We ran MACE-MPA-0+D3(BJ) (machine-learned potential) on half-Heusler BiLuNi in F-43m, no. 216 (under biaxial strain of -1.5% in the (001) plane, other dimensions fixed) and found that its lowest ω<sub>opt</sub>(Γ) (< 0 if imaginary) is 137.1 cm⁻¹. When Ge<sub>3</sub>N<sub>8</sub>Sn<sub>3</sub> in R3, no. 146 is calculated with PET-OMAD-S (machine-learned potential), the lowest ω<sub>opt</sub>(Γ) (< 0 if imaginary) is 89.94 cm⁻¹. We ran GGA-PBE on S<sub>4</sub>SnV in Imma, no. 74 and found that its lowest ω<sub>opt</sub>(Γ) (< 0 if imaginary) is -139.0 cm⁻¹. We ran GGA-PBEsol on O<sub>6</sub>Pb<sub>2</sub>SnZr in P4/mmm, no. 123 and found that its lowest ω<sub>opt</sub>(Γ) (< 0 if imaginary) is -119.7 cm⁻¹. When Bi<sub>2</sub>Ge<sub>2</sub>Te<sub>5</sub> in Cm, no. 8 is calculated with SevenNet-l3i5 (machine-learned potential), the lowest ω<sub>opt</sub>(Γ) (< 0 if imaginary) is -75.38 cm⁻¹. When Hf<sub>2</sub>O<sub>8</sub>ScTa in I-4, no. 82 (under biaxial strain of +3% in the (001) plane, other dimensions fixed) is calculated with GGA-PBEsol, the lowest ω<sub>opt</sub>(Γ) (< 0 if imaginary) is 55.42 cm⁻¹, the ⟨ε<sub>∞</sub>⟩ is 5.319, the polarization-averaged long-wavelength refractive index is 2.306 and the double refraction (n<sub>e</sub> − n<sub>o</sub>) is -0.137. We ran MACE-MPA-0 (machine-learned potential) on CuMnP in P4/nmm, no. 129 and found that its lowest ω<sub>opt</sub>(Γ) (< 0 if imaginary) is 91.63 cm⁻¹. When scheelite-type IKO<sub>4</sub> is calculated with GGA-PBEsol, the lowest ω<sub>opt</sub>(Γ) (< 0 if imaginary) is 64.33 cm⁻¹. When TiO2-II in Pbcn (+0.8% uniaxial strain along [001]) is calculated with GGA-PBE, the lowest ω<sub>opt</sub>(Γ) (< 0 if imaginary) is 129.1 cm⁻¹. When Al<sub>2</sub>PtRh in P4/mmm, no. 123 (under biaxial strain of -1.5% in the (001) plane) is calculated with GGA-PBEsol, the lowest ω<sub>opt</sub>(Γ) (< 0 if imaginary) is 105.3 cm⁻¹. When hcp Fe in P63/mmc (+1.5% biaxial strain in the (0001) plane, other dimensions held) is calculated with optB88-vdW, the lowest ω<sub>opt</sub>(Γ) (< 0 if imaginary) is 225.6 cm⁻¹. We ran GGA-PBE on INPb<sub>2</sub> in R-3m, no. 166 and found that its lowest ω<sub>opt</sub>(Γ) (< 0 if imaginary) is 33.91 cm⁻¹. When Pb<sub>2</sub>SSe<sub>2</sub>Zn in I-4m2, no. 119 (in the Cd<sub>2</sub>ZnSSe<sub>2</sub> lattice) is calculated with GGA-PBE, the lowest ω<sub>opt</sub>(Γ) (< 0 if imaginary) is -85.42 cm⁻¹. When AlInO<sub>3</sub> in R-3c, no. 167 is calculated with PBE+D3(BJ), the lowest ω<sub>opt</sub>(Γ) (< 0 if imaginary) is -115.0 cm⁻¹. When BiFe<sub>2</sub>LaO<sub>6</sub> in P4/mmm, no. 123 is calculated with MACE-MPA-0 (machine-learned potential), the lowest ω<sub>opt</sub>(Γ) (< 0 if imaginary) is -173.8 cm⁻¹. When Co<sub>2</sub>NiRu in P-6m2, no. 187 is calculated with MACE-MPA-0 (machine-learned potential) (remark: not the ground state), the lowest ω<sub>opt</sub>(Γ) (< 0 if imaginary) is 104.4 cm⁻¹. When CO<sub>4</sub>Ti in Cmmm, no. 65 is calculated with GGA-PBEsol, the lowest ω<sub>opt</sub>(Γ) (< 0 if imaginary) is -753.3 cm⁻¹. We ran MACE-MPA-0+D3(BJ) (machine-learned potential) on MoSe<sub>4</sub>W in Pmmn, no. 59 (uniaxially strained by +0.5% along [010]) and found that its lowest ω<sub>opt</sub>(Γ) (< 0 if imaginary) is 21.15 cm⁻¹. We ran PET-OMat-S+D3(BJ) (machine-learned potential) on Ca3BiCl3 in Pm-3m and found that its lowest ω<sub>opt</sub>(Γ) (< 0 if imaginary) is 35.83 cm⁻¹. When CuLi<sub>2</sub>Sn in Fm-3m, no. 225 is calculated with PET-OMat-S (machine-learned potential), the lowest ω<sub>opt</sub>(Γ) (< 0 if imaginary) is 71.81 cm⁻¹. We ran PET-MAD-S 1.6 (machine-learned potential) on Al<sub>2</sub>InO<sub>6</sub>Sc in P2<sub>1</sub>/c, no. 14 (under biaxial strain of -1% in the (001) plane) and found that its lowest ω<sub>opt</sub>(Γ) (< 0 if imaginary) is -117.9 cm⁻¹. When HfSSe in P3m1, no. 156 (+1.5% strain along the [1-100] axis, no transverse cell relaxation) is calculated with PBE+D3(BJ), the lowest ω<sub>opt</sub>(Γ) (< 0 if imaginary) is 106.7 cm⁻¹. When AlBiO<sub>3</sub> in R-3, no. 148 (under biaxial strain of +2.4% in the (0001) plane) is calculated with r2SCAN+D4, the lowest ω<sub>opt</sub>(Γ) (< 0 if imaginary) is 110.0 cm⁻¹. We ran MACE-MPA-0 (machine-learned potential) on TiCoAgAl in P4mm (-2.4% biaxial strain in the (001) plane) and found that its lowest ω<sub>opt</sub>(Γ) (< 0 if imaginary) is 94.07 cm⁻¹.